DFT results

Ge₃Hf₃N₈ (C2) was studied in r²SCAN+rVV10, where its mean electron mass equals 0.61 m_e.
Within vdW-DF2, Li₃AgAuCl₅ (Imm2) is found to have a mean electron mass of 0.57 m_e.
Within DFT-PBEsol, ordered In₀.₂₅Ga₀.₂₅Al₀.₅N (Cm) (-1% biaxial strain in the (001) plane) is found to have a mean electron mass of 0.20 m_e.
wurtzite-derived ZnSiN₂ (-3% uniaxial strain along [001], other dimensions held) was studied in DFT (LDA), where its mean electron mass equals 0.38 m_e.
ordered Ba₀.₅Sr₀.₅HfO₃ (P4/mmm) (-2.4% uniaxial strain along [110]) was studied in DFT-PBEsol, where its mean electron mass equals 0.46 m_e.
Within DFT-PBEsol, AlB₂P₂As (I-4m2) (remark: doubtful) is found to have a mean electron mass of 0.38 m_e.
Within r²SCAN+D3(BJ), ordered Mg₀.₅Zn₀.₅O (P-6m2) (-2.25% biaxial strain in the (10-10) plane, other dimensions held) is found to have a mean electron mass of 0.29 m_e.
Cs₂In₂Br₃F₃ (R3m) (+2.4% biaxial strain in the (0001) plane) was studied in DFT-PBE, where its mean electron mass equals 0.67 m_e.
19H-SiC (P3m1) (-1.2% biaxial strain in the (0001) plane) was studied in GFN1-xTB (tight binding), where its mean electron mass equals 0.60 m_e. In the lab, unstrained SiC (α, P63mc) shows an electron mass of 0.6 m_e (averaged effective mass).
Ba₂SrSn₃O₉ (P2/m) (on the lattice of Ba2SrTi3O9) was studied in DFT-PBEsol, where its mean electron mass equals 0.25 m_e.
Within DFT-r2SCAN, Cu₂InScO₄ (P2/m) (on the lattice of Cu2InAlO4) is found to have a mean electron mass of 0.64 m_e.
NaLi7O4 (Cm) was studied in DFT-PBE, where its mean electron mass equals 0.66 m_e.
Within PBEsol+D3, In₂BAlN₄ (I-4) is found to have a mean electron mass of 0.22 m_e.
Within DFT-PBEsol, MgCdZn2O4 (P3m1) (-1% uniaxial strain along [1-100]) is found to have a mean electron mass of 0.14 m_e.
Within DFT (LDA), MnZnO₃ (R32) (+3% biaxial strain in the (0001) plane) (remark: doubtful) is found to have a mean electron mass of 3.15 m_e.
Within DFT-PBE, a two-dimensional crystal of AgBP₂S₆ (-1.5% biaxial strain in its plane) (remark: doubtful) is found to have a mean electron mass of 0.73 m_e.
K2SnBr6 (P21/c) was studied in DFT-PBEsol, where its mean electron mass equals 0.55 m_e.
Li3Sb (Fm-3m) (+2.4% biaxial strain in the (111) plane) was studied in DFT-PBEsol, where its mean electron mass equals 0.36 m_e.
Within DFT-PBEsol, ordered BeCd₂Se₁.₅Te₁.₅ (P3m1) is found to have a mean electron mass of 0.08 m_e.
orthorhombic CaTiO₃ (Pnma) (+2% biaxial strain in the (001) plane) was studied in DFT-PBEsol, where its mean electron mass equals 0.69 m_e.
A two-dimensional crystal of ordered In₀.₅Ga₀.₅Se was studied in PBEsol+D3, where its mean electron mass equals 0.16 m_e.
Within DFT-r2SCAN, Zn₂HfSnO₆ (R3) (+3% shear strain between [0001] and [11-20]) is found to have a mean electron mass of 0.30 m_e.
Within DFT-PBEsol, ScAlO₃ (C2/m) (remark: doubtful) is found to have a mean electron mass of 1.38 m_e.
HfSnO₄ (P2₁2₁2) was studied in DFT-r2SCAN, where its mean electron mass equals 0.40 m_e.
Within DFT-PBE, Pb₂MgS₃ (P-3m1) (remark: doubtful: the gap is so narrow that the bands may be inverted) is found to have a mean electron mass of 0.32 m_e.
Within optB88-vdW, PbGe3Se4 (Pm) (remark: doubtful) is found to have a mean electron mass of 0.65 m_e.
Within DFT-PBEsol, SnGe3O8 (C2/m) (-1% uniaxial strain along [001]) is found to have a mean electron mass of 0.23 m_e.
Within DFT-PBE, cubic BaTiO₃ (+2.4% biaxial strain in the (001) plane) is found to have a mean electron mass of 0.64 m_e. As measured, BaTiO3 (P4mm) has an electron mass of 6.5 m_e (n-type).
SrZrO₃ (P6₃/mmc) was studied in DFT-PBEsol, where its mean electron mass equals 0.64 m_e.
YScGaN₃ (I4mm) was studied in DFT (LDA) (remark: doubtful), where its mean electron mass equals 0.24 m_e.
Si5GeN8 (Cc) (-2.4% uniaxial strain along [100], other dimensions held) was studied in DFT-PBEsol, where its mean electron mass equals 0.53 m_e.
CaAl₂ZrO₆ (P4/mmm) was studied in DFT-r2SCAN, where its mean electron mass equals 0.64 m_e.